DFT results

Formula  Case  Method  Remark  Result
isolated neutral Pd–La atom pair  lowest-energy state found, zero impact parameter, as a function of c.m. collision energy  scalar-relativistic r²SCAN  not checked against measurements; r2SCAN's free La atom has a configuration that isn't the lowest in CCSD(T)  distance of closest approach at 1 eV 1.806 Å; distance of closest approach at 3 eV 1.744 Å; distance of closest approach at 10 eV 1.614 Å; distance of closest approach at 30 eV 1.431 Å; distance of closest approach at 100 eV 1.194 Å
isolated neutral Ti–Co atom pair  lowest-energy state found, zero impact parameter, as a function of c.m. collision energy  scalar-relativistic Hartree-Fock  not checked against measurements  distance of closest approach at 10 eV 1.514 Å; distance of closest approach at 30 eV 1.160 Å; distance of closest approach at 100 eV 0.899 Å; distance of closest approach at 300 eV 0.694 Å; distance of closest approach at 1000 eV 0.510 Å; distance of closest approach at 3000 eV 0.345 Å
an isolated pair of neutral Li and V atoms  lowest electronic state found, head-on collision, by centre-of-mass energy  scalar-relativistic r²SCAN  not checked against measurements  distance of closest approach at 300 eV 0.4179 Å; distance of closest approach at 1000 eV 0.2556 Å; distance of closest approach at 3000 eV 0.1415 Å
isolated neutral Al–Zn atom pair  lowest-energy state found, zero impact parameter, as a function of c.m. collision energy  scalar-relativistic MP2  not checked against measurements  distance of closest approach at 1 eV 1.990 Å; distance of closest approach at 3 eV 1.774 Å; distance of closest approach at 10 eV 1.466 Å; distance of closest approach at 30 eV 1.165 Å; distance of closest approach at 100 eV 0.890 Å; distance of closest approach at 300 eV 0.680 Å
an isolated pair of neutral O and Xe atoms  lowest electronic state found, head-on collision, by centre-of-mass energy  scalar-relativistic CCSD(T)  not checked against measurements  distance of closest approach at 1000 eV 0.4765 Å; distance of closest approach at 3000 eV 0.3094 Å
an isolated pair of neutral Kr and Pt atoms  lowest electronic state found, head-on collision, by centre-of-mass energy  scalar-relativistic PBE0  not checked against measurements  distance of closest approach at 300 eV 0.944 Å; distance of closest approach at 1000 eV 0.701 Å; distance of closest approach at 3000 eV 0.514 Å
isolated neutral Na–Si atom pair  lowest-energy state found, zero impact parameter, as a function of c.m. collision energy  scalar-relativistic ωB97M-V  not checked against measurements  distance of closest approach at 1 eV 1.915 Å; distance of closest approach at 3 eV 1.732 Å; distance of closest approach at 10 eV 1.389 Å; distance of closest approach at 30 eV 1.061 Å; distance of closest approach at 100 eV 0.789 Å; distance of closest approach at 300 eV 0.581 Å
an isolated pair of neutral S and Cu atoms  lowest electronic state found, head-on collision, by centre-of-mass energy  scalar-relativistic LDA  not checked against measurements  distance of closest approach at 1 eV 1.501 Å; distance of closest approach at 3 eV 1.443 Å; distance of closest approach at 10 eV 1.311 Å; distance of closest approach at 30 eV 1.122 Å; distance of closest approach at 100 eV 0.881 Å; distance of closest approach at 300 eV 0.685 Å
isolated neutral N–Kr atom pair  lowest-energy state found, zero impact parameter, as a function of c.m. collision energy  scalar-relativistic LDA  not checked against measurements  distance of closest approach at 1 eV 2.084 Å; distance of closest approach at 3 eV 1.569 Å; distance of closest approach at 10 eV 1.289 Å; distance of closest approach at 30 eV 1.070 Å; distance of closest approach at 100 eV 0.836 Å; distance of closest approach at 300 eV 0.613 Å
isolated neutral Br–In atom pair  lowest-energy state found, zero impact parameter, as a function of c.m. collision energy  scalar-relativistic r²SCAN  not checked against measurements  distance of closest approach at 1000 eV 0.667 Å; distance of closest approach at 3000 eV 0.4717 Å
isolated neutral Sr–Ir atom pair  lowest-energy state found, zero impact parameter, as a function of c.m. collision energy  scalar-relativistic r²SCAN  not checked against measurements; lacks spin-orbit coupling, which matters here  distance of closest approach at 1 eV 1.806 Å; distance of closest approach at 3 eV 1.731 Å; distance of closest approach at 10 eV 1.593 Å; distance of closest approach at 30 eV 1.410 Å; distance of closest approach at 100 eV 1.171 Å
isolated neutral S–Rb atom pair  lowest-energy state found, zero impact parameter, as a function of c.m. collision energy  scalar-relativistic LDA  not checked against measurements  distance of closest approach at 1000 eV 0.526 Å; distance of closest approach at 3000 eV 0.3499 Å